First-principles data

Compound & Symmetry & Theory & Result \\
\hline
AlRh6V & P4/mmm, tetragonal & r2SCAN & interband ε2 (3 eV) 17; interband ε2 (5 eV) 5.9 \\
iridium monoboride & Cmcm, orthorhombic & r2SCAN & interband ε2 (0.5 eV) 6.9; interband ε2 (0.75 eV) 6.6; interband ε2 (1 eV) 6.7; interband ε2 (1.25 eV) 7.0; interband ε2 (1.5 eV) 11; interband ε2 (2 eV) 17 \\